Computed values

## bilayer of α-In2Se3 (fourfold side down) with its upper layer shifted 5/12 of the cell's long diagonal from AbBcA AbBcA stacking, sites lettered from the bottom, anions in capitals, AbBcA BcCaB is at 1/3
r2SCAN+rVV10 results
remark: not checked against measurements; rough, as the gap is nearly or fully closed; a layer's own planes slip at some shifts, so it may keep its form only by symmetry
energy relative to AbBcA BcCaB stacking: 11.25 meV per unit cell
perpendicular distance between facing atomic planes of neighbouring layers: 3.135 Å
Δφ (electrostatic potential in vacuum, above minus below): -2493.9 mV

## bilayer of α-In2Se3-type In2S3 (fourfold side down) in AbBcA CaAbC stacking, stacking sequence read from the bottom up, capital letters denote anions
DFT (LDA) results
remark: not checked against measurements; rough, as the gap is nearly or fully closed; a layer's own planes slip at some shifts, so it may keep its form only by symmetry
energy relative to AbBcA BcCaB stacking: 2.53 meV per unit cell
perpendicular distance between facing atomic planes of neighbouring layers: 2.845 Å
Δφ (electrostatic potential in vacuum, above minus below): -2728.2 mV
rigid-layer shear mode frequency: 15.0 cm^-1
interlayer breathing mode of rigid layers: 27.9 cm^-1

## a bilayer of α-In2Se3-type Ga2Se3 (fourfold side down) midway between AbBcA BcCaB and AbBcA CaAbC stacking, sites lettered from the bottom, anions in capitals
r2SCAN+rVV10 results
remark: not checked against measurements
energy relative to AbBcA BcCaB stacking: 17.50 meV per unit cell
perpendicular distance between facing atomic planes of neighbouring layers: 3.372 Å
Δφ (electrostatic potential in vacuum, above minus below): -2490.4 mV